Computed values

formula & case & theory & remark & shortest adsorbate-to-substrate F–Mo bond distance [Å] & intra-adsorbate F–H bond length [Å] \\
\hline
F-precovered Mo(321) (7.2 F per nm²) with adsorbed HF & supercell area of 1.11 nm² & rev-vdW-DF2 & an adsorbed state may be short-lived & 2.47 & 0.96 \\